Crystal  System  Theory  Remark  Result
bare In0.5Ga0.5As (110) substrate  O atom (bonded to Ru, and to Ga and In of the surface) of intact adsorbed RuO4, coverage 0.69 per nm²  r2SCAN+rVV10  the alloy is an ordered stand-in; a bond of the surface opens  interatomic distance between bonded O and Ru atoms 1.88 Å; O–Ga bond length to the surface 1.96 Å; O–In bond length to the surface 2.30 Å; z coordinate relative to the highest non-hydrogen atom of the slab without adsorbate -0.8 Å
F-terminated Si(100)-(2×1) (one F per dimer atom)  O atom (in O2Ru; bonded to Ru, and to Si of the surface) of reacted RuO4 (split into O2Ru (on Si) and 2 × O (on Si)), coverage 0.85 per nm²  r2SCAN+rVV10  other products may be lower  interatomic distance between bonded O and Ru atoms 1.79 Å; O–Si bond length to the surface 1.80 Å; z coordinate relative to the highest non-hydrogen atom of the slab without adsorbate -1.2 Å